Computed values

Crystal & System & Method & Remark & Initial-state O 1s binding-energy shift (relative to its element's mean in the defect-free film) [eV] & Initial-state O 1s binding-energy shift (relative to the same atom without the defect) [eV] \\
\hline
amorphous InGaZnO₄ generated with a cooling rate of 3 K/ps & O atom (bonded to 1 In, 1 Ga and 2 Zn; 3.81 Å from the defect) at interstitial H (charge -1; as H on metal; nearest metals Zn at 1.8 Å, In at 2.0 Å, In at 2.4 Å, Ga at 2.7 Å and Ga at 2.7 Å) & DFT (r2SCAN) & not checked against measurements; a learned potential made the glass; usually not the lowest form at this charge; without the cell's charged background, about 0.2 eV higher per unit of positive charge; with the core hole its sign may differ & -0.10 & -0.07 \\